Calculated properties

V2CSb (P63/mmc, hexagonal) / GGA-PBEsol / density of states within about 0.2 eV of the Fermi level: 1.015 states/eV per atom